DFT results

the aqueous equilibrium [SnCl2(H2O)] + Cl⁻ ⇌ [SnCl3]⁻ + H2O by ωB97M-V/SMD//B3LYP-D4 with no outer waters (remark: this method missed its lab check; the method's mean absolute error on like measurements is 9.3 log units) -> base-10 logarithm of the binding constant K at 25 °C 8.7, standard reaction Gibbs energy at 25 °C -49.8 kJ/mol